compound; symmetry; method; remark; result
antimony telluride iodide (SbTeI); C2/m; r²SCAN with spin–orbit coupling; The undoped crystal's own electrons and holes change the coefficient by 10 μV/K or more up to 10¹⁹ per cm³ at 900 K, and the second set's often at heavier doping and lower temperature too. Those values hang on the gap, and on giving electrons and holes the same relaxation time. r2SCAN usually makes a gap too narrow. HSE06 gives these bands a gap of 1.04 eV; "undoped Seebeck coefficient at 600 K -421 μV/K; undoped Seebeck coefficient at 900 K -271 μV/K"
Ag2MgTiSe4; I-4; r²SCAN with spin–orbit coupling; The undoped crystal's own electrons and holes change the coefficient by 10 μV/K or more up to 10¹⁸ per cm³ at 900 K, and the second set's often at heavier doping and lower temperature too. Those values hang on the gap, and on giving electrons and holes the same relaxation time. r2SCAN usually makes a gap too narrow. HSE06 gives these bands a gap of 2.02 eV; "intrinsic Seebeck coefficient along the a axis at 600 K -10 μV/K; intrinsic Seebeck coefficient along the a axis at 900 K -35 μV/K; Seebeck coefficient S_c of the undoped material at 600 K 226 μV/K; Seebeck coefficient S_c of the undoped material at 900 K 22 μV/K"